First-principles data

HSE06 predicts that a neutral Sb-on-In antisite (Sb<sub>In</sub>) (site 2 of 4) in In<sub>8</sub>P<sub>5</sub>As<sub>2</sub>Sb (Amm2, #38) (32-atom supercell, elemental reference states) (remark: doubtful: it includes the strain energy of another functional's geometry) has an E<sub>form</sub> of 2.35 eV. HSE06 gives the neutral O vacancy (V<sub>O</sub>) (next to 3 Cr and 1 Mn) in Mn<sub>2</sub>Cr<sub>3</sub>FeO<sub>8</sub> (R-3m, #166) (28-atom supercell, elemental reference states) (remark: doubtful: it includes the strain energy of another functional's geometry) an E<sub>form</sub> of 5.37 eV. PET-OMAD-S (machine-learned potential) gives a neutral Nb-on-Hf antisite (Nb<sub>Hf</sub>) in HfZr<sub>3</sub>NbN<sub>5</sub> (I4mm, #107) (50-atom supercell, elemental reference states) (remark: doubtful: the cells may differ in a second way, such as a distortion that only some of them made, so their differences needn't come from the stated change) an E<sub>form</sub> of 1.52 eV. r²SCAN+SOC gives the neutral Pt vacancy (V<sub>Pt</sub>) in YRhPt<sub>2</sub> (P4/mmm, #123) (32-atom supercell, elemental reference states) (remark: doubtful: it includes the strain energy of another functional's geometry) an E<sub>form</sub> of 1.99 eV. HSE06 predicts that the neutral Ag vacancy (V<sub>Ag</sub>) in AgGa<sub>7</sub> (Fm-3m, #225) (Ga-rich limit, 32-atom supercell) (remark: doubtful: it includes the strain energy of another functional's geometry) has an E<sub>form</sub> of 0.51 eV. SevenNet-0 (machine-learned potential) gives a neutral Pt vacancy in CaCuPtO4 (Imma) (28-atom cell, from the pure elements) an E<sub>form</sub> of 2.48 eV. vdW-DF-cx predicts that a neutral Sb-on-Br antisite (Sb<sub>Br</sub>) in Sr<sub>3</sub>SbBr<sub>3</sub> (Pm-3m, #221) (28-atom supercell, elemental reference states) has an E<sub>form</sub> of 4.49 eV. rev-vdW-DF2 gives a neutral As vacancy (site 1 of 2) in Sc6SbAs3S2 (P-1) (36-atom cell, from the pure elements) (remark: doubtful: it includes the strain energy of another functional's geometry) an E<sub>form</sub> of 3.49 eV. PBEsol predicts that a neutral Pt-on-Ni antisite (Pt<sub>Ni</sub>) (next to 4 Fe, 2 Ni, 2 Pd and 4 Pt) in Fe<sub>3</sub>Pt<sub>4</sub>PdNi<sub>4</sub> (Pm, #6) (24-atom supercell, elemental reference states) has an E<sub>form</sub> of 0.06 eV. r2SCAN gives the neutral Mo vacancy (V<sub>Mo</sub>) in Mo<sub>2</sub>Si<sub>3</sub>C<sub>5</sub> (Cm, #8) (30-atom supercell, elemental reference states) an E<sub>form</sub> of 2.27 eV. r2SCAN predicts that the neutral Te vacancy (V<sub>Te</sub>) (4-fold site) in a sheet of TaMnTe<sub>2</sub> (32-atom supercell, elemental reference states) (remark: doubtful: it includes the strain energy of another functional's geometry) has an E<sub>form</sub> of 2.07 eV. r2SCAN predicts that the neutral Zn vacancy (V<sub>Zn</sub>) (next to 3 Se and 1 Te) in HgZnSeTe (P3m1, #156) (32-atom supercell, elemental reference states) has an E<sub>form</sub> of 2.37 eV. PET-OMAD-S (machine-learned potential) gives a neutral Sn vacancy (12-fold site) in Sr3In8Sn3 (C2/m) (28-atom cell, from the pure elements) an E<sub>form</sub> of 0.43 eV. HSE06 gives the neutral vanadium vacancy (Vac<sub>V</sub>) (site 1 of 3) in V<sub>6</sub>MoFe (P4/mmm, #123) (32-atom supercell, elemental reference states) (remark: doubtful: it includes the strain energy of another functional's geometry) an E<sub>form</sub> of 2.10 eV. PBEsol gives the neutral Ni vacancy (V<sub>Ni</sub>) (9-fold site) in Hf<sub>3</sub>Ni<sub>4</sub>Si<sub>2</sub> (P31m, #157) (27-atom supercell, elemental reference states) an E<sub>form</sub> of 0.82 eV. PBEsol predicts that a neutral Au vacancy (site 3 of 3) in Y2Au4ZnGa3 (P-4m2) (30-atom cell, from the pure elements) has an E<sub>form</sub> of 1.31 eV. r2SCAN predicts that a neutral Ti-on-Al antisite (Ti<sub>Al</sub>) in TiCu<sub>2</sub>Al (P6<sub>3</sub>/mmc, #194) (32-atom supercell, elemental reference states) has an E<sub>form</sub> of 1.65 eV. MACE-MPA-0 (machine-learned potential) gives the neutral Ba vacancy (V<sub>Ba</sub>) in Ba<sub>2</sub>Mg<sub>17</sub> (R-3m, #166) (Ba-rich limit, 38-atom supercell) an E<sub>form</sub> of 2.49 eV. vdW-DF predicts that a neutral In-on-Rh antisite (In<sub>Rh</sub>) in RhAg<sub>2</sub>In (P4/mmm, #123) (32-atom supercell, elemental reference states) (remark: doubtful: it includes the strain energy of another functional's geometry) has an E<sub>form</sub> of 2.45 eV. vdW-DF2 predicts that the neutral C vacancy (Vac<sub>C</sub>) (next to 3 Nb and 3 Ta) in Ta<sub>4</sub>NbV<sub>3</sub>C<sub>4</sub> (P3m1, #156) (48-atom supercell, elemental reference states) (remark: doubtful: it includes the strain energy of another functional's geometry) has an E<sub>form</sub> of 2.32 eV. r2SCAN gives the neutral Co vacancy (V<sub>Co</sub>) (site 1 of 2) in IrRhCoAl<sub>3</sub> (Pmm2, #25) (48-atom supercell, elemental reference states) (remark: doubtful: it includes the strain energy of another functional's geometry) an E<sub>form</sub> of 1.07 eV. r2SCAN gives a neutral Hf-on-Co antisite (Hf<sub>Co</sub>) (site 2 of 3) in Hf<sub>3</sub>FeCo<sub>2</sub> (P-3m1, #164) (36-atom supercell, elemental reference states) an E<sub>form</sub> of 3.18 eV. BEEF-vdW predicts that neutral antisite palladium on the uranium sublattice in UPd2Al3 (P6/mmm, no. 191) (36-atom cell, from the pure elements) (remark: not the ground state; doubtful: it includes the strain energy of another functional's geometry) has an E<sub>form</sub> of 1.03 eV. HSE06 predicts that a neutral Ba vacancy in Ba2Cu4SnSb3 (P-4m2) (30-atom cell, from the pure elements) (remark: doubtful: it includes the strain energy of another functional's geometry) has an E<sub>form</sub> of 4.14 eV.